## SiO2(101) (α-cristobalite, 4.9 single silanols/nm²), band of the antisymmetric deformation of CH3 bonded to C (4 modes per cell) at the reacting site after the step O-SiMe3* + AlMe2(OiPr) → O-AlMe(OiPr)* + SiMe4 (earlier: SiMe3(NMe2) binds at O-H and loses NMe2 as HNMe2), lateral cell size 1.6 nm²
r²SCAN+rVV10 results
remark: such values missed their lab check in r2SCAN+rVV10; the product may have lower forms
ω_harm (lowest mode of the band): 1466 cm^-1
highest harmonic frequency in the band: 1493 cm^-1

## ferroelectric orthorhombic HfO2, complex formed by Ta substituting for Hf and Sr substituting for Hf, charge -2, spin 1/2, about C1 symmetry, nucleus: O with 3 Hf at 2.12 to 2.28 Å and 1 Ta at 2.15 Å, 2.15 Å from the atom with the most spin
PBEsol on HSE06 geometries results
remark: the electron may be partly the host's own
¹⁷O hyperfine coupling (Axx + Ayy + Azz)/3: 2.09 MHz
anisotropic ¹⁷O hyperfine coupling constant b (A∥ = a + 2b): -3.05 MHz
¹⁷O nuclear quadrupole coupling e²Qq/h: -1.10 MHz
spin-up minus spin-down electron count in the atom's Voronoi cell: 0.038 electrons

## clean α-Al2O3(0001), N atom (bonded to 2 C and Al, and to Al of the surface; one of 3 alike) of intact adsorbed Al(NMe2)3, adsorbate coverage of 0.73 per nm²
r²SCAN ΔSCF on r²SCAN+rVV10 geometries results
remark: not checked against measurements; partly dissociated, with a bond stretched by over 18%
N 1s XPS chemical shift from N bound to 2 C and one Al in gas-phase Al[N(CH3)2]3: 0.38 eV
initial-state part of the N 1s shift (relative to N bonded to 2 C and Al in gaseous Al(NMe2)3): 1.29 eV
final-state (screening) part of the N 1s shift (relative to N bonded to 2 C and Al in gaseous Al(NMe2)3): -0.91 eV

## isolated Ge adatom on F-passivated Si(111) with one F per top-layer Si atom
rev-vdW-DF2 results
remark: the same calculation in r2SCAN+rVV10 missed its lab check on barriers; the adatom is metastable, as it's lower once it enters or rearranges the surface; an idealized termination
ΔE_hop, easy direction: 0.161 eV

## thermally driven ALD of CoAl by alternating exposure of the mixed aluminum/cobalt-terminated CoAl(110) surface to Co(CH2CHCH2)(CO)3 and then Al(CH3CH(CH2)CH3)3, doses: 10 Pa for 2 s then 100 Pa for 10 s, with 5 s purges
a mean-field microkinetic model on rev-vdW-DF2 (worse than guessing on published processes) results
remark: this model missed its lab check; growth from the precursor alone may be false; the model has no sink for the precursor's carbon, so any that stays limits growth; no growth of CoAl, with solid C favoured; that may be false, as this functional puts deposition too far uphill; not yet steady; a gap in growth may be false, as a full layer can jam in the model
net Al GPC at 400 °C: 0.00 atoms/nm²
net Co GPC at 400 °C: 0.00 atoms/nm²

## Si dangling bond back-bonded to three Si atoms near the HfSiO4/Si(001) interface, 0.6 Å into the Si from interface 1, the upper (001) face of Si against HfSiO4, total charge 0, reaction: Si• + HF → Si-F + H
r²SCAN+rVV10 results
remark: one path at one site in one model; not checked against measurements
reaction energy at infinite separation of reactants and products: 0.34 eV

## C-type Y2O3, Sn substituting for Y, 6-fold O-coordinated Y site, mean distance 2.28 Å, total magnetic moment 1 μB for q = -2 and 0 μB for q = -3
HSE06 results
remark: one charge is never the lowest (negative U); the host also self-traps holes; such energies were too low in their lab check
Eem^vert (h⁺ capture, initial q = -3): 4.41 eV

## HfZrO4 (Pc, No. 7), Ta substituting for Hf, total spin moment of 2 μB in the -1 charge state and 1 μB in the -2 charge state
r2SCAN results
remark: one charge is never the lowest (negative U)
mass-weighted structural difference ΔQ = (Σ mi ΔR_i²)^½ between charge states -1 and -2: 8.52 amu^½ Å
largest atomic displacement between the -1 and -2 charge states: 0.55 Å

## a free-standing (101) film of 8 cation layers cut from polar orthorhombic (Pca21) ZrO2, polar axis c, with 3 HF taken up on each face per 37 Å² cell
PBEsol on r²SCAN+rVV10 geometries results
remark: not checked against measurements; includes the effect of the field from its faces' net charge; the bare film is only metastable; it may have no barrier to the lower form; only metastable
mean HF uptake energy per molecule, relative to the adsorbate-free film (negative if downhill): -1.861 eV

## surface reaction HCOOH_ads → HCOO_ads + H_ads on Rh(111) with 9.9 × 10¹⁴ cm⁻² of preadsorbed F, simulation cell of 1.01 nm² in the surface plane
RPBE//rev-vdW-DF2 results
remark: the barrier may be too high, as the path starts above the reactants' lowest state; any barrier to entering the layer is left out
Ea,app (from the gas-phase reactant): 1.34 eV

## cubic Sc2O3 (Ia-3), interstitial Ag
HSE06 results
remark: the guest may have taken a host atom's site
nearest-neighbour Ag–O distance, charge state -1: 2.21 Å

## Cl-covered Ru(10-10) at a coverage of 1.1 Cl atoms/nm², starting from the clean surface, reaction HCl(g) → Cl(surface) + 1/2 H2(g), lateral cell area of 0.92 nm²
r²SCAN+rVV10 results
remark: this method missed its lab check; its electronic state is in doubt; r2SCAN+rVV10's magnetism here may be an artefact
mean energy change of the reaction on going from zero to this coverage: -1.85 eV

## SiH2OC(CH3)(CHC(CH3)(O))* → SiHOC(CH3)(CHC(CH3)(O))* + H* on Ir(100)
RPBE//rev-vdW-DF2 results
remark: the saddle is mainly another motion than the bond's breaking
barrier height from the adsorbed reactant to the transition state: 0.30 eV

## 4H-SiC, complex formed by N in an interstitial position and Ti substituting for Si, 4H polytype, charge 0, spin 1/2, on the quasi-cubic site of Si, about Cs symmetry, nucleus: C with 4 Si at 1.85 to 1.90 Å, 3.93 Å from the atom with the most spin, mean of 2 alike
DD-PBE0 on HSE06 geometries results
isotropic ¹³C hyperfine coupling constant: 12.4 MHz
anisotropic ¹³C HFC A_aniso (A∥ = A_iso + 2A_aniso): 2.77 MHz
spin-up minus spin-down electron count in the atom's Voronoi cell: 0.025 electrons

## gaseous CF3OO, name: trifluoromethylperoxyl radical
G0W0@ωB97X-D3(BJ)//ωB97X-D3(BJ) results
remark: not checked against measurements
BE of occupied level 13 (levels counted from the highest, degeneracies grouped): 28.4 eV
BE of occupied level 14 (levels counted from the highest, degeneracies grouped): 29.5 eV
BE of occupied level 15 (levels counted from the highest, degeneracies grouped): 37.5 eV
BE of occupied level 16 (levels counted from the highest, degeneracies grouped): 38.4 eV
BE of occupied level 17 (levels counted from the highest, degeneracies grouped): 39.5 eV

## gaseous Ta(HCOO)(CH3)3Cl
ωB97X-D3(BJ) results
net dipole moment: 2.67 D

## the second transition state in the aqueous cleavage of the Cd-Te bond of Cd(OH)(H2O)2-TeH (a cluster model of CdTe) by HF, 3 further explicit waters, etchant at 1 mol/L, a path on which the metal first binds the new group; at this point: Cd-O forms and Cd-Te breaks
ωB97M-V/SMD//B3LYP-D4 results
bond order (Wiberg) of the Cd–Te linkage to the departing fragment: 0.06
IAO atomic charge at the Cd centre: 1.57 e
leaving Te atom charge (IAO): -0.75 e
Wiberg index of the developing Cd···O bond: 0.07

## amorphous indium gallium oxide with an atomic In:Ga ratio of 1:5, O atom (bonded to 1 In and 2 Ga; 2.97 Å from the defect) at an O vacancy holding one H (charge -1; as H on metal; the missing O was bonded to 1 In and 2 Ga; nearest metals In at 1.9 Å, Ga at 2.0 Å, Ga at 2.8 Å, Ga at 3.5 Å and Ga at 3.6 Å)
r2SCAN results
remark: not checked against measurements; a learned potential made the glass; it may ionize in a larger cell; metals trap two of the electrons, and in HSE06 such forms are almost never as stable as charge +1; without the cell's charged background, about 0.2 eV higher per unit of positive charge; with the core hole its sign may differ
O 1s BE shift (initial state only) vs. mean O BE of the defect-free film: -0.20 eV
initial-state contribution to the O 1s binding energy shift, referenced to the same atom with no defect present: -0.34 eV

## gas-phase dissociation NbF4(OiPr)⁺ → NbF4⁺ + OiPr
ωB97M-V//ωB97X-D3(BJ) results
remark: not checked against measurements; the ion is at best metastable
ΔE_diss(0 K): 2.06 eV

## initially bare α-MoO3(010), after replacing 5.4 O per nm² by 2 Cl each, 1.29 nm² cell
r²SCAN+rVV10 results
remark: a rebuilt layer, which a real surface needn't reach; the slab may be too thin
initial mean Bader charge of surface Mo later bonded to 1 added Cl: 2.80 e
average Bader charge on surface Mo atoms with 1 added Cl, after surface modification: 2.72 e
mean d(Mo–O) of intact back bonds, pre-modification, surface Mo receiving 1 added Cl: 1.954 Å
mean Mo–O back-bond length after modification, intact back bonds of surface Mo bonded to 1 added Cl: 1.921 Å